Computed values

compound & case & functional & lowest-energy spin multiplicity \\
\hline
gaseous CoCl2(AsH3)⁻ & in loosely held pieces, anion of: (arsine)dichlorocobalt & ωB97M-V//ωB97X-D3(BJ) & 3 \\